With r2SCAN meta-GGA, we obtain for Mg4ZnCdO6 [C2, #5] (+2% uniaxial deformation along [010]) a m_e* of 0.30 mₑ.

With HSE06 hybrid DFT, we obtain for Co2PdAl4 [Imm2, #44] a theoretical energy band gap of 0.00 eV.